Computed values

formula & system & method & r(Rh–Cl) for the bond being broken [angstrom] & MBO of the breaking Rh–Cl bond & forming Si–Cl bond length [angstrom] & Mayer bond order (MBO) of the Si–Cl bond being formed \\
\hline
gas-phase abstraction TS connecting the reactants RhCl₃ + SiCl₃ to the products RhCl₂ + SiCl₄ & along the doublet reaction coordinate & ωB97X-D3(BJ) & 2.19 & 1.03 & 3.20 & 0.06 \\